Computed values

According to rev-vdW-DF2, the reaction SiOC(CH3)(CHC(CH3)(O))* → acac* + Si* on Si-terminated NiSi2(111) (acac: acetylacetonate) (remark: this method missed its lab check) has a forward activation barrier from the adsorbed reactant of 1.02 eV.

At the rev-vdW-DF2 level, the elementary step CH<sub>3</sub>OH* + * → CH<sub>3</sub>* + OH* on Mo(110) (remark: this method missed its lab check; a lower path, on which other bonds change too, may exist) shows a forward activation barrier from the adsorbed reactant of 1.03 eV and a transition-state level on the energy profile, with the gas-phase reactant as zero of 0.19 eV.

According to optB88-vdW//rev-vdW-DF2, MoO<sub>2</sub>Br_ads → MoO<sub>2</sub>_ads + Br_ads on silicon-terminated tetragonal MoSi<sub>2</sub>(112) (remark: the same calculation in rev-vdW-DF2 missed its lab check; the surface itself rearranges) has a forward activation barrier from the adsorbed reactant of 0.20 eV.

At the optB88-vdW//rev-vdW-DF2 level, the reaction Ti(CH3CH(CH3)O)4* → Ti(CH3CH(CH3)O)3(CH3C(CH3)O)* + H* on Al-terminated γ-TiAl(110) (remark: the same calculation in rev-vdW-DF2 missed its lab check) shows a forward activation barrier from the adsorbed reactant of 1.70 eV and a transition-state level on the energy profile, with the gas-phase reactant as zero of -1.87 eV.

According to RPBE//rev-vdW-DF2, the reaction SiClI* → SiCl* + I* on Si-terminated C49-TiSi2(021) (axes a < c < b) (remark: the saddle is mainly another motion than the bond's breaking) has a forward activation barrier from the adsorbed reactant of 0.42 eV.

According to r²SCAN+rVV10//rev-vdW-DF2, dissociation of adsorbed NHNH into 2 adsorbed NH on Ru(10-15) (remark: the same calculation in rev-vdW-DF2 missed its lab check) has a forward activation barrier from the adsorbed reactant of 0.74 eV and a transition-state level on the energy profile, with the gas-phase reactant as zero of -2.75 eV.

According to RPBE//rev-vdW-DF2, the reaction Rh(acac)(cod)* → Rh(CH3C(O)CHC(CH2)O)(cod)* + H* on Rh(111) precovered with 1.3 acac per nm² (1.57 nm² cell, acac: acetylacetonate, cod: 1,5-cyclooctadiene) (remark: the reactant is unbound in this method, so this means little) has a forward activation barrier from the adsorbed reactant of 0.65 eV.

At the RPBE//rev-vdW-DF2 level, Ta(CO)<sub>3</sub>* → Ta(CO)<sub>2</sub>* + CO* on Al-terminated Al<sub>3</sub>Ta(110) shows a forward activation barrier from the adsorbed reactant of 1.57 eV.